Simulation summary

Task: estimate the r2SCAN on r2SCAN+rVV10 geometries result for a C atom (in a molecule with no bond to the surface; bonded to 3 H and N; one of 6 alike) of intact adsorbed HfCp(NMe2)3 on amorphous SiO2 bearing 4.1 silicon-bound CH3 groups per square nanometer (coverage 0.69 per nm²) (remark: one small patch, and a learned potential made the glass).
Answer: ground-state Bader charge of C 0.37 e, atoms-in-molecules (AIM) charge on C with the core vacancy present and its charge counted -0.76 e, increase in the adsorbate's Bader electron population with the core hole (an overestimate of the charge transfer) 0.05 and spread of the C 1s initial-state shifts across like atoms (highest minus lowest) 0.18 eV